Simulation summary

Formula & System & Method & Remark & Result \\
\hline
tetragonal (P42/nmc) HfO2 with Y on 12.5% of the cation sites, Ge on 6.25% of the cation sites and compensating vacancies on 3.12% of the O sites & stress-free, one quasi-random Hf26Y4Ge2O62 cell & r2SCAN+rVV10 & the tetragonal cell is distorted, and is tetragonal only on average & mean Bader charge on Y atoms 2.25 e; mean Bader charge on Hf atoms 2.73 e; mean Bader charge on Ge atoms 2.51 e; mean Bader charge on O atoms -1.37 e \\
Y-substituted polar orthorhombic ZrO2 with Y on 6.25% of cation sites and 1.56% of the O sites vacant to compensate it & (001) film, in-plane biaxial strain +1%, a single quasi-random Zr30Y2O63 configuration & r2SCAN+rVV10 & - & mean Bader charge on Y atoms 2.24 e; mean Bader charge on Zr atoms 2.69 e; mean Bader charge on O atoms -1.35 e \\
monoclinic ZrO2, space group P21/c, with Y on 12.5% and W on 6.25% of cation sites & zero stress, one Zr26Y4W2O64 special quasirandom structure (SQS) & r2SCAN+rVV10 & - & mean Bader charge on Y atoms 2.24 e; mean Bader charge on Zr atoms 2.68 e; mean Bader charge on W atoms 3.13 e; mean Bader charge on O atoms -1.33 e \\
polar orthorhombic (Pca21) ZrO2 with Y on 12.5% of the cation sites and Nb on 12.5% of the cation sites & zero stress, one Zr24Y4Nb4O64 special quasirandom structure (SQS) & r2SCAN+rVV10 & - & mean Bader charge on Y atoms 2.25 e; mean Bader charge on Zr atoms 2.69 e; mean Bader charge on Nb atoms 2.87 e; mean Bader charge on O atoms -1.33 e \\
polar orthorhombic (Pca21) ZrO2 with Y on 6.25% of the cation sites and Ta on 6.25% of the cation sites & stress-free, one quasi-random Zr28Y2Ta2O64 cell & r2SCAN+rVV10 & - & mean Bader charge on Y atoms 2.25 e; mean Bader charge on Zr atoms 2.69 e; mean Bader charge on Ta atoms 3.04 e; mean Bader charge on O atoms -1.34 e \\
monoclinic HfO2, space group P21/c, doped with yttrium (12.5% of cation sites) and containing 3.12% compensating oxygen vacancies & zero stress, one Hf28Y4O62 special quasirandom structure (SQS) & r2SCAN+rVV10 & - & mean Bader charge on Y atoms 2.24 e; mean Bader charge on Hf atoms 2.71 e; mean Bader charge on O atoms -1.37 e \\
polar orthorhombic (Pca21) Hf0.5Zr0.5O2 with Y on 3.12% of the cation sites and Ta on 3.12% of the cation sites & zero stress, one Hf15Zr15YTaO64 special quasirandom structure (SQS) & r2SCAN+rVV10 & - & mean Bader charge on Y atoms 2.25 e; mean Bader charge on Hf atoms 2.73 e; mean Bader charge on Zr atoms 2.69 e; mean Bader charge on Ta atoms 3.04 e; mean Bader charge on O atoms -1.35 e \\
antipolar o-Hf0.5Zr0.5O2 (Pbca) containing 6.25% Y and 3.12% Ti on a cation basis plus compensating V_O on 1.56% of the O sublattice & zero stress, one Zr15Hf14Y2TiO63 special quasirandom structure (SQS) & r2SCAN+rVV10 & - & mean Bader charge on Y atoms 2.25 e; mean Bader charge on Hf atoms 2.72 e; mean Bader charge on Zr atoms 2.69 e; mean Bader charge on Ti atoms 2.35 e; mean Bader charge on O atoms -1.35 e \\
HfO2 in the tetragonal P42/nmc phase with 12.5% yttrium and 12.5% tantalum substitution on the cation sublattice & zero stress, one Hf24Y4Ta4O64 special quasirandom structure (SQS) & r2SCAN+rVV10 & - & mean Bader charge on Y atoms 2.27 e; mean Bader charge on Hf atoms 2.74 e; mean Bader charge on Ta atoms 3.00 e; mean Bader charge on O atoms -1.36 e \\
antipolar o-ZrO2 (Pbca) containing 12.5% Y and 6.25% Si on a cation basis plus compensating V_O on 3.12% of the O sublattice & zero stress, one Zr26Y4Si2O62 special quasirandom structure (SQS) & r2SCAN+rVV10 & - & mean Bader charge on Y atoms 2.26 e; mean Bader charge on Zr atoms 2.68 e; mean Bader charge on Si atoms 3.30 e; mean Bader charge on O atoms -1.38 e \\
Y-substituted polar orthorhombic Hf0.5Zr0.5O2 with Y on 6.25% of cation sites and 1.56% of the O sites vacant to compensate it & (001) film, in-plane biaxial strain +3%, a single quasi-random Hf15Zr15Y2O63 configuration & r2SCAN+rVV10 & - & mean Bader charge on Y atoms 2.25 e; mean Bader charge on Hf atoms 2.73 e; mean Bader charge on Zr atoms 2.69 e; mean Bader charge on O atoms -1.36 e \\
monoclinic HfO2, space group P21/c, doped with yttrium (6.25% of cation sites) and containing 1.56% compensating oxygen vacancies & Hf30Y2O63 SQS supercell, one configuration, matched to the polar phase's (001) plane at 0% biaxial strain, own lowest-energy orientation & r2SCAN+rVV10 & - & mean Bader charge on Y atoms 2.23 e; mean Bader charge on Hf atoms 2.72 e; mean Bader charge on O atoms -1.36 e \\
Pca2_1 HfO2:Y with 6.25% Y on the cation sublattice and 1.56% compensating plus 1.56% uncompensated V_O on the O sublattice & zero stress, one Hf30Y2O62 special quasirandom structure (SQS) & r2SCAN+rVV10 & - & mean Bader charge on Y atoms 2.23 e; mean Bader charge on Hf atoms 2.68 e; mean Bader charge on O atoms -1.37 e \\
Y-doped tetragonal (P42/nmc) Hf0.5Zr0.5O2 with Y on 12.5% of cation sites and compensating vacancies on 3.12% of O sites & Hf14Zr14Y4O62 SQS supercell, one configuration, matched to the polar phase's (001) plane at 0% biaxial strain, own lowest-energy orientation & r2SCAN+rVV10 & the tetragonal cell is distorted, and is tetragonal only on average & mean Bader charge on Y atoms 2.26 e; mean Bader charge on Hf atoms 2.73 e; mean Bader charge on Zr atoms 2.69 e; mean Bader charge on O atoms -1.37 e \\
P42/nmc-phase Hf0.5Zr0.5O2 whose cation sites are 3.12% Y and whose anion sites are 1.56% H & zero stress, one Zr16Hf15YO63H special quasirandom structure (SQS) & r2SCAN+rVV10 & - & mean Bader charge on Y atoms 2.23 e; mean Bader charge on Hf atoms 2.73 e; mean Bader charge on Zr atoms 2.70 e; mean Bader charge on O atoms -1.36 e; mean Bader charge on H atoms -0.64 e \\
antipolar orthorhombic (Pbca) ZrO2 with Y on 6.25% of the cation sites, Ga on 6.25% of the cation sites and compensating vacancies on 3.12% of the O sites & stress-free, one quasi-random Zr28Y2Ga2O62 cell & r2SCAN+rVV10 & - & mean Bader charge on Y atoms 2.25 e; mean Bader charge on Zr atoms 2.68 e; mean Bader charge on Ga atoms 2.02 e; mean Bader charge on O atoms -1.35 e \\
Y-substituted polar orthorhombic ZrO2 with Y on 12.5% of cation sites and 3.12% of the O sites vacant to compensate it & zero stress, one Zr28Y4O62 special quasirandom structure (SQS) & r2SCAN+rVV10 & a more distorted form of the stress-free polar phase is lower & mean Bader charge on Y atoms 2.26 e; mean Bader charge on Zr atoms 2.68 e; mean Bader charge on O atoms -1.35 e \\
tetragonal (P42/nmc) ZrO2 with Y on 12.5% of the cation sites and Ta on 12.5% of the cation sites & stress-free, one quasi-random Zr24Y4Ta4O64 cell & r2SCAN+rVV10 & - & mean Bader charge on Y atoms 2.27 e; mean Bader charge on Zr atoms 2.70 e; mean Bader charge on Ta atoms 3.00 e; mean Bader charge on O atoms -1.34 e \\
polar orthorhombic (Pca21) ZrO2 with Y on 6.25% of the cation sites and Ta on 6.25% of the cation sites & (001) film, in-plane biaxial strain +2%, a single quasi-random Zr28Y2Ta2O64 configuration & r2SCAN+rVV10 & - & mean Bader charge on Y atoms 2.26 e; mean Bader charge on Zr atoms 2.69 e; mean Bader charge on Ta atoms 3.03 e; mean Bader charge on O atoms -1.34 e \\
Y,Ge-codoped t-Hf0.5Zr0.5O2 (P42/nmc) with 6.25% Y and 3.12% Ge on the cation sublattice and 1.56% of O sites vacant for charge compensation & zero stress, one Zr15Hf14Y2GeO63 special quasirandom structure (SQS) & r2SCAN+rVV10 & - & mean Bader charge on Y atoms 2.27 e; mean Bader charge on Hf atoms 2.74 e; mean Bader charge on Zr atoms 2.69 e; mean Bader charge on Ge atoms 2.50 e; mean Bader charge on O atoms -1.36 e \\
monoclinic ZrO2, space group P21/c, with Y on 3.12% and Nb on 3.12% of cation sites & zero stress, one Zr30YNbO64 special quasirandom structure (SQS) & r2SCAN+rVV10 & - & mean Bader charge on Y atoms 2.24 e; mean Bader charge on Zr atoms 2.68 e; mean Bader charge on Nb atoms 2.87 e; mean Bader charge on O atoms -1.34 e \\
tetragonal (P42/nmc) Hf0.5Zr0.5O2 with Y on 6.25% of the cation sites, Sc on 6.25% of the cation sites and compensating vacancies on 3.12% of the O sites & stress-free, one quasi-random Hf14Zr14Y2Sc2O62 cell & r2SCAN+rVV10 & - & mean Bader charge on Y atoms 2.26 e; mean Bader charge on Hf atoms 2.73 e; mean Bader charge on Zr atoms 2.69 e; mean Bader charge on Sc atoms 2.13 e; mean Bader charge on O atoms -1.36 e \\
antipolar o-Hf0.5Zr0.5O2 (Pbca) containing 12.5% Y and 6.25% Ti on a cation basis plus compensating V_O on 3.12% of the O sublattice & zero stress, one Hf13Zr13Y4Ti2O62 special quasirandom structure (SQS) & r2SCAN+rVV10 & - & mean Bader charge on Y atoms 2.25 e; mean Bader charge on Hf atoms 2.72 e; mean Bader charge on Zr atoms 2.68 e; mean Bader charge on Ti atoms 2.30 e; mean Bader charge on O atoms -1.35 e \\
Y,Ge-codoped m-ZrO2 (P21/c), 12.5% Y and 6.25% Ge per cation site, compensating V_O on 3.12% of O sites & zero stress, one Zr26Y4Ge2O62 special quasirandom structure (SQS) & r2SCAN+rVV10 & - & mean Bader charge on Y atoms 2.24 e; mean Bader charge on Zr atoms 2.67 e; mean Bader charge on Ge atoms 2.55 e; mean Bader charge on O atoms -1.35 e \\
Y,Ce-codoped m-Hf0.5Zr0.5O2 (P21/c), 6.25% Y and 3.12% Ce per cation site, compensating V_O on 1.56% of O sites & zero stress, one Zr15Hf14Y2CeO63 special quasirandom structure (SQS) & r2SCAN+rVV10 & - & mean Bader charge on Y atoms 2.24 e; mean Bader charge on Hf atoms 2.71 e; mean Bader charge on Zr atoms 2.68 e; mean Bader charge on Ce atoms 2.40 e; mean Bader charge on O atoms -1.35 e \\
ZrO2 in the tetragonal P42/nmc phase with 3.12% yttrium and 3.12% tantalum substitution on the cation sublattice & zero stress, one Zr30YTaO64 special quasirandom structure (SQS) & r2SCAN+rVV10 & - & mean Bader charge on Y atoms 2.26 e; mean Bader charge on Zr atoms 2.70 e; mean Bader charge on Ta atoms 3.00 e; mean Bader charge on O atoms -1.35 e \\
tetragonal (P42/nmc) ZrO2 with Y on 6.25% of the cation sites, Sc on 6.25% of the cation sites and compensating vacancies on 3.12% of the O sites & stress-free, one quasi-random Zr28Y2Sc2O62 cell & r2SCAN+rVV10 & - & mean Bader charge on Y atoms 2.26 e; mean Bader charge on Zr atoms 2.69 e; mean Bader charge on Sc atoms 2.13 e; mean Bader charge on O atoms -1.36 e \\
polar orthorhombic (Pca21) HfO2 with Y on 6.25% of the cation sites and Ta on 6.25% of the cation sites & (001) film at 0% biaxial strain, one quasi-random Hf28Y2Ta2O64 cell & r2SCAN+rVV10 & - & mean Bader charge on Y atoms 2.25 e; mean Bader charge on Hf atoms 2.73 e; mean Bader charge on Ta atoms 3.04 e; mean Bader charge on O atoms -1.36 e \\
Y-substituted polar orthorhombic ZrO2 with Y on 12.5% of cation sites and 3.12% of the O sites vacant to compensate it & (111) film, in-plane biaxial strain +2%, a single quasi-random Zr28Y4O62 configuration & r2SCAN+rVV10 & the polar phase is strongly distorted; a more distorted form of the stress-free polar phase is lower & mean Bader charge on Y atoms 2.26 e; mean Bader charge on Zr atoms 2.68 e; mean Bader charge on O atoms -1.36 e \\
monoclinic (P21/c) HfO2 with Y on 12.5% of the cation sites and compensating vacancies on 3.12% of the O sites & clamped to the polar phase's (001) plane at 0% biaxial strain, in its own lowest orientation, one quasi-random Hf28Y4O62 cell & r2SCAN+rVV10 & - & mean Bader charge on Y atoms 2.24 e; mean Bader charge on Hf atoms 2.71 e; mean Bader charge on O atoms -1.37 e \\
Y,Ti-codoped polar orthorhombic (Pca2_1) HfO2 with Y on 6.25% and Ti on 3.12% of the cation sites and compensating vacancies on 1.56% of the O sites & zero stress, one Hf29Y2TiO63 special quasirandom structure (SQS) & r2SCAN+rVV10 & - & mean Bader charge on Y atoms 2.25 e; mean Bader charge on Hf atoms 2.73 e; mean Bader charge on Ti atoms 2.32 e; mean Bader charge on O atoms -1.36 e \\
Y,F-codoped polar orthorhombic ZrO2 (Pca2₁) with Y on 6.25% of cation sites and F on 3.12% of anion sites & zero stress, one Zr30Y2O62F2 special quasirandom structure (SQS) & r2SCAN+rVV10 & - & mean Bader charge on Y atoms 2.26 e; mean Bader charge on Zr atoms 2.69 e; mean Bader charge on O atoms -1.35 e; mean Bader charge on F atoms -0.82 e \\